DFT-r2SCAN run on Sn2TeBr2 (R-3m) finished: electron effective mass for density of states calculations = 0.36 mₑ, effective electron mass mn* in the direction of lowest mass = 0.20 mₑ, m*e along the heaviest axis = 1.69 mₑ, energy separation to the next conduction band at the CBM = 0.70 eV, valence-band DOS effective mass = 0.55 mₑ, mh* along the lightest direction = 0.52 mₑ
r2SCAN+rVV10 run on NaTlS (P4/nmm) finished: electron effective mass for density of states calculations = 0.73 mₑ, effective electron mass mn* in the direction of lowest mass = 0.29 mₑ, m*e along the heaviest axis = 0.30 mₑ, energy separation to the next conduction band at the CBM = 0.76 eV, valence-band DOS effective mass = 5.49 mₑ, mh* along the lightest direction = 0.99 mₑ
r2SCAN+D4 run on YGeTe3 (R-3) finished: electron effective mass for density of states calculations = 2.80 mₑ, minimum interband spacing to the next-higher band over near-edge electron states = 0.75 eV, effective electron mass mn* in the direction of lowest mass = 0.42 mₑ, energy separation to the next conduction band at the CBM = 0.85 eV, valence-band DOS effective mass = 2.14 mₑ, minimum splitting between the top two valence bands near the VBM = 0.00 eV
r2SCAN+rVV10 run on InSCl (Pmmn) finished: electron effective mass for density of states calculations = 0.41 mₑ, effective electron mass mn* in the direction of lowest mass = 0.33 mₑ, m*e along the heaviest axis = 0.60 mₑ, energy separation to the next conduction band at the CBM = 0.08 eV, valence-band DOS effective mass = 2.28 mₑ, mh* along the lightest direction = 0.35 mₑ
r2SCAN+rVV10 run on MnBr3 (P-1) finished: electron effective mass for density of states calculations = 7.33 mₑ, effective electron mass mn* in the direction of lowest mass = 1.83 mₑ, energy separation to the next conduction band at the CBM = 1.78 eV, valence-band DOS effective mass = 13.46 mₑ, mh* along the lightest direction = 3.91 mₑ, effective hole mass mh* along the direction of largest mass = 13.06 mₑ
DFT-r2SCAN run on LiCa3Cu2As3 (Amm2) finished: electron effective mass for density of states calculations = 0.18 mₑ, effective electron mass mn* in the direction of lowest mass = 0.16 mₑ, m*e along the heaviest axis = 0.30 mₑ, energy separation to the next conduction band at the CBM = 0.76 eV, valence-band DOS effective mass = 0.31 mₑ, mh* along the lightest direction = 0.12 mₑ
r2SCAN+rVV10 run on zincblende MnSe (F-43m) finished: electron effective mass for density of states calculations = 1.17 mₑ, effective electron mass mn* in the direction of lowest mass = 1.21 mₑ, m*e along the heaviest axis = 1.21 mₑ, energy separation to the next conduction band at the CBM = 0.62 eV, valence-band DOS effective mass = 9.03 mₑ, mh* along the lightest direction = 4.14 mₑ
DFT-r2SCAN run on cubic BaTiO3 finished: electron effective mass for density of states calculations = 2.60 mₑ, effective electron mass mn* in the direction of lowest mass = 0.73 mₑ, m*e along the heaviest axis = 0.73 mₑ, energy separation to the next conduction band at the CBM = 0.00 eV, valence-band DOS effective mass = 6.69 mₑ, mh* along the lightest direction = 1.96 mₑ; vs lab value: BaTiO3 (P4mm): electron mass 6.5 m_e
r2SCAN+rVV10 run on spinel Lu2CdSe4 finished: electron effective mass for density of states calculations = 0.20 mₑ, effective electron mass mn* in the direction of lowest mass = 0.21 mₑ, m*e along the heaviest axis = 0.21 mₑ, energy separation to the next conduction band at the CBM = 1.33 eV, valence-band DOS effective mass = 1.92 mₑ, mh* along the lightest direction = 0.78 mₑ
r2SCAN+rVV10 run on KAg3S2 (P-3m1) finished: electron effective mass for density of states calculations = 0.60 mₑ, effective electron mass mn* in the direction of lowest mass = 0.33 mₑ, m*e along the heaviest axis = 0.43 mₑ, energy separation to the next conduction band at the CBM = 0.97 eV, valence-band DOS effective mass = 1.23 mₑ, mh* along the lightest direction = 0.57 mₑ
DFT-r2SCAN run on K2RhGaH6 (Fm-3m) finished: electron effective mass for density of states calculations = 4.61 mₑ, effective electron mass mn* in the direction of lowest mass = 0.28 mₑ, m*e along the heaviest axis = 0.28 mₑ, energy separation to the next conduction band at the CBM = 1.13 eV, valence-band DOS effective mass = 0.35 mₑ, mh* along the lightest direction = 0.11 mₑ
DFT-r2SCAN run on NiAs-type BaO (P63/mmc) finished: electron effective mass for density of states calculations = 1.27 mₑ, effective electron mass mn* in the direction of lowest mass = 0.50 mₑ, m*e along the heaviest axis = 0.63 mₑ, energy separation to the next conduction band at the CBM = 2.42 eV, valence-band DOS effective mass = 2.84 mₑ, mh* along the lightest direction = 0.74 mₑ; vs lab value: BaO (phase not stated): electron mass 0.59 m_e (600 K, Hall mobility)
r2SCAN+rVV10 run on SnGeS2 (Pmc21) finished: electron effective mass for density of states calculations = 0.68 mₑ, effective electron mass mn* in the direction of lowest mass = 0.33 mₑ, m*e along the heaviest axis = 0.63 mₑ, energy separation to the next conduction band at the CBM = 0.59 eV, valence-band DOS effective mass = 0.59 mₑ, mh* along the lightest direction = 0.35 mₑ
r2SCAN+rVV10 run on 1T-Lu2CCl2 (P-3m1) finished: electron effective mass for density of states calculations = 1.44 mₑ, effective electron mass mn* in the direction of lowest mass = 0.33 mₑ, m*e along the heaviest axis = 1.99 mₑ, energy separation to the next conduction band at the CBM = 3.77 eV, valence-band DOS effective mass = 4.92 mₑ, mh* along the lightest direction = 1.67 mₑ
DFT-r2SCAN run on MgGeN2 (Pmc21) finished: electron effective mass for density of states calculations = 0.24 mₑ, effective electron mass mn* in the direction of lowest mass = 0.19 mₑ, m*e along the heaviest axis = 0.29 mₑ, energy separation to the next conduction band at the CBM = 1.97 eV, valence-band DOS effective mass = 4.89 mₑ, mh* along the lightest direction = 0.57 mₑ
DFT-r2SCAN run on Cs3SbO3 (P213) finished: electron effective mass for density of states calculations = 9.47 mₑ, effective electron mass mn* in the direction of lowest mass = 2.41 mₑ, m*e along the heaviest axis = 2.41 mₑ, energy separation to the next conduction band at the CBM = 0.00 eV, valence-band DOS effective mass = 8.09 mₑ, mh* along the lightest direction = 4.45 mₑ
DFT-r2SCAN run on LiCaFeAs2 (Cmc21) finished: electron effective mass for density of states calculations = 2.38 mₑ, effective electron mass mn* in the direction of lowest mass = 1.09 mₑ, m*e along the heaviest axis = 5.86 mₑ, energy separation to the next conduction band at the CBM = 0.31 eV, valence-band DOS effective mass = 3.96 mₑ, mh* along the lightest direction = 0.31 mₑ
r2SCAN+rVV10 run on InAl3Sb4 (I-42m) finished: electron effective mass for density of states calculations = 0.42 mₑ, effective electron mass mn* in the direction of lowest mass = 0.34 mₑ, m*e along the heaviest axis = 0.37 mₑ, energy separation to the next conduction band at the CBM = 0.22 eV, valence-band DOS effective mass = 1.10 mₑ, mh* along the lightest direction = 0.37 mₑ
DFT-r2SCAN run on ilmenite-type MgSnO3 (R-3) finished: electron effective mass for density of states calculations = 0.32 mₑ, effective electron mass mn* in the direction of lowest mass = 0.32 mₑ, m*e along the heaviest axis = 0.34 mₑ, energy separation to the next conduction band at the CBM = 3.30 eV, valence-band DOS effective mass = 8.98 mₑ, mh* along the lightest direction = 2.45 mₑ
r2SCAN+rVV10 run on Ge3As2Te6 (R-3m) finished: electron effective mass for density of states calculations = 0.75 mₑ, effective electron mass mn* in the direction of lowest mass = 0.09 mₑ, m*e along the heaviest axis = 0.45 mₑ, energy separation to the next conduction band at the CBM = 0.28 eV, valence-band DOS effective mass = 0.28 mₑ, mh* along the lightest direction = 0.14 mₑ
r2SCAN+rVV10 run on InSI (Pmmn) finished: electron effective mass for density of states calculations = 0.77 mₑ, effective electron mass mn* in the direction of lowest mass = 0.27 mₑ, m*e along the heaviest axis = 3.52 mₑ, energy separation to the next conduction band at the CBM = 0.39 eV, valence-band DOS effective mass = 1.13 mₑ, mh* along the lightest direction = 0.24 mₑ
DFT-r2SCAN run on NaBiO2 (C2/c) finished: electron effective mass for density of states calculations = 0.45 mₑ, effective electron mass mn* in the direction of lowest mass = 0.28 mₑ, m*e along the heaviest axis = 0.85 mₑ, energy separation to the next conduction band at the CBM = 1.61 eV, valence-band DOS effective mass = 1.08 mₑ, mh* along the lightest direction = 0.45 mₑ
r2SCAN+rVV10 run on LiMnSb (P4/nmm) finished: electron effective mass for density of states calculations = 1.15 mₑ, effective electron mass mn* in the direction of lowest mass = 0.58 mₑ, m*e along the heaviest axis = 0.79 mₑ, energy separation to the next conduction band at the CBM = 0.00 eV, valence-band DOS effective mass = 1.72 mₑ, mh* along the lightest direction = 0.54 mₑ
DFT-r2SCAN run on SrTiN2 (P4/nmm) finished: electron effective mass for density of states calculations = 1.09 mₑ, effective electron mass mn* in the direction of lowest mass = 0.22 mₑ, energy separation to the next conduction band at the CBM = 1.71 eV, valence-band DOS effective mass = 1.74 mₑ, mh* along the lightest direction = 0.43 mₑ, effective hole mass mh* along the direction of largest mass = 2.56 mₑ
DFT-r2SCAN run on Sr2FeRuO4 (I4/mmm) finished: electron effective mass for density of states calculations = 0.966 mₑ, effective electron mass mn* in the direction of lowest mass = 0.22 mₑ, m*e along the heaviest axis = 1.149 mₑ, energy separation to the next conduction band at the CBM = 0.29 eV, valence-band DOS effective mass = 4.728 mₑ, mh* along the lightest direction = 0.19 mₑ
DFT-r2SCAN run on Rb2ZrO3 (Cmcm) finished: electron effective mass for density of states calculations = 0.47 mₑ, effective electron mass mn* in the direction of lowest mass = 0.47 mₑ, m*e along the heaviest axis = 0.49 mₑ, energy separation to the next conduction band at the CBM = 1.07 eV, valence-band DOS effective mass = 3.64 mₑ, mh* along the lightest direction = 1.22 mₑ
r2SCAN+rVV10 run on NaPbOCl (P4/nmm) finished: electron effective mass for density of states calculations = 0.54 mₑ, effective electron mass mn* in the direction of lowest mass = 0.42 mₑ, m*e along the heaviest axis = 1.19 mₑ, energy separation to the next conduction band at the CBM = 0.38 eV, valence-band DOS effective mass = 6.93 mₑ, mh* along the lightest direction = 6.60 mₑ
r2SCAN+rVV10 run on GeP2 (Pmc21) finished: electron effective mass for density of states calculations = 1.15 mₑ, effective electron mass mn* in the direction of lowest mass = 0.13 mₑ, m*e along the heaviest axis = 3.96 mₑ, energy separation to the next conduction band at the CBM = 0.29 eV, valence-band DOS effective mass = 2.27 mₑ, mh* along the lightest direction = 0.43 mₑ
r2SCAN+rVV10 run on KMnP (P4/nmm) finished: electron effective mass for density of states calculations = 3.71 mₑ, effective electron mass mn* in the direction of lowest mass = 1.44 mₑ, m*e along the heaviest axis = 1.60 mₑ, energy separation to the next conduction band at the CBM = 0.00 eV, valence-band DOS effective mass = 2.84 mₑ, mh* along the lightest direction = 0.51 mₑ
DFT-r2SCAN run on Mg3TeO6 (R-3) finished: electron effective mass for density of states calculations = 0.45 mₑ, effective electron mass mn* in the direction of lowest mass = 0.44 mₑ, m*e along the heaviest axis = 0.49 mₑ, energy separation to the next conduction band at the CBM = 1.63 eV, valence-band DOS effective mass = 12.79 mₑ, mh* along the lightest direction = 6.44 mₑ
r2SCAN+D4 run on Li3AuS2 (Ibam) finished: electron effective mass for density of states calculations = 0.62 mₑ, minimum interband spacing to the next-higher band over near-edge electron states = 0.59 eV, effective electron mass mn* in the direction of lowest mass = 0.38 mₑ, m*e along the heaviest axis = 0.48 mₑ, energy separation to the next conduction band at the CBM = 0.75 eV, valence-band DOS effective mass = 0.72 mₑ
DFT-r2SCAN run on SrPbS2 (R-3m) finished: electron effective mass for density of states calculations = 0.36 mₑ, effective electron mass mn* in the direction of lowest mass = 0.25 mₑ, m*e along the heaviest axis = 0.87 mₑ, energy separation to the next conduction band at the CBM = 1.39 eV, valence-band DOS effective mass = 0.43 mₑ, mh* along the lightest direction = 0.45 mₑ